First-principles data

crystal	space group	case	method	a [Å]	lattice constant b [Å]	unit cell dimension c [Å]	ρ_calc [g/cm3]	⟨d_NN⟩ [Å]	shortest Sn–neighbor distance in the first coordination shell [Å]
orthorhombic Pd3Sn	Pmmn, orthorhombic	+0.8% (100) biaxial strain	PBEsol	4.556	5.759	4.820	11.50	2.771	2.771